DFT results

| Formula | Theory | Shear elastic modulus [GPa] | Young's modulus of elasticity [GPa] |
|---|---|---|---|
| ilmenite-type TlSbO3 | r2SCAN+rVV10 | 26 | 65 |